First-principles data

Compound; Symmetry; Case; Functional; Remark; Result
Ga2TeSe; R3m; -1% biaxial strain in the (0001) plane; LDA; without LO-TO splitting; top zone-centre optical mode 306 cm-1
GeHf3O8; C2/m, No. 12; -; PET-MAD-S 1.6+D3(BJ) (machine-learned potential); -; atomic volume 11.6 Å³ per atom